First-principles data

Task: estimate the DFT (r2SCAN) result for GaAs ([111] axis strained uniaxially by +2%).
Answer: theoretical bandgap 0.78 eV
Experimentally, unstrained GaAs (F-43m) has a band gap of 1.4 eV (300 K).

Q: What does DFT (PBE) give for Al3FeCo2Ni2 (I4mm)?
A: The theoretical bandgap is 0.00 eV.

Q: What does vdW-DF-cx give for ordered Cd0.625Zn0.375S0.125Se0.875 (R3m, no. 160) (biaxially strained by -2.4% in the (0001) plane)?
A: The theoretical bandgap is 0.62 eV.

Q: What does HSE06@PBE give for Hf2ZrSe6 (P-3m1, no. 164) (+1.6% biaxial strain parallel to (0001), zero out-of-plane strain)?
A: The theoretical bandgap is 1.09 eV.

Task: estimate the HSE06@PBE result for Mg3CdZn2O6 (Cm) (-1.2% biaxial strain in the (001) plane).
Answer: theoretical bandgap 3.14 eV

Q: What does TPSS give for CsYCdN2 (P-4m2)?
A: The theoretical bandgap is 0.38 eV.

Q: What does HSE06@PBE give for C-type Y2O3?
A: The theoretical bandgap is 5.70 eV.
As measured, it has a band gap of 5.6 eV (approximate).

Q: What does DFT (PBE) give for LaLuO3 (P3m1, no. 156)?
A: The theoretical bandgap is 4.11 eV.
Measurements on LaLuO3 (perovskite, Pnma) find an optical gap of 5.6 eV.